Simulation summary

At the r2SCAN+rVV10 level, hexagonal Ge₃SiC₄ in P-6m2 (uniaxial strain ∥ [11-20]: -1%) shows a cell length a of 3.183 angstrom, a c lattice constant of 13.77 angstrom, a ρ_calc of 4.066 g cm⁻³, a mean NN distance of 1.830 angstrom, a shortest Si–neighbor distance in the first coordination shell of 1.829 angstrom and a maximum first-shell bond length around silicon of 1.838 angstrom. According to r²SCAN, tetragonal Ca₂Au₄GaGe₃ in P-4m2 (pressurized to 2 GPa) has a cell length a of 4.281 angstrom, a c lattice constant of 10.87 angstrom, a ρ_calc of 9.637 g cm⁻³, a mean NN distance of 2.678 angstrom, a shortest Au–neighbor distance in the first coordination shell of 2.470 angstrom and a maximum first-shell bond length around gold of 2.606 angstrom. At the r²SCAN level, rhombohedral CoNiGeSi₃ in R3m shows a cell length a of 3.813 angstrom, a c lattice constant of 18.81 angstrom, a ρ_calc of 5.775 g cm⁻³ and a mean NN distance of 2.302 angstrom. At the r²SCAN level, monoclinic V₂RuIrRh₈ in C2/m shows a cell length a of 7.572 angstrom, a unit cell dimension b of 7.583 angstrom, a c lattice constant of 5.985 angstrom, a ρ_calc of 12.41 g cm⁻³, a mean NN distance of 2.636 angstrom and an angle between the a and c axes of the conventional cell of 108.4 °. According to PBE+U, BaHo2Ni2O7 in C2/m has a cell length a of 5.548 angstrom, a unit cell dimension b of 19.62 angstrom, a c lattice constant of 5.455 angstrom and an angle between the a and c axes of the conventional cell of 90.30 °. According to r²SCAN, tetragonal LaOs₂Zn₂C in P4/mmm has a cell length a of 4.106 angstrom, a c lattice constant of 5.668 angstrom, a ρ_calc of 11.51 g cm⁻³ and a mean NN distance of 2.324 angstrom. According to r²SCAN, tetragonal CuAuLi₈ in I4₁/a has a cell length a of 8.799 angstrom, a c lattice constant of 8.249 angstrom, a ρ_calc of 3.287 g cm⁻³, a mean NN distance of 2.717 angstrom, a shortest Au–neighbor distance in the first coordination shell of 2.764 angstrom and a maximum first-shell bond length around gold of 2.811 angstrom. At the r2SCAN+D3(BJ) level, C8H18N2Te4 in C2/m (-0.75% biaxial strain in the (100) plane) shows a cell length a of 16.17 angstrom, a unit cell dimension b of 7.423 angstrom, a c lattice constant of 7.360 angstrom, a ρ_calc of 2.459 g cm⁻³, a mean NN distance of 1.229 angstrom and a shortest H–neighbor distance in the first coordination shell of 1.056 angstrom.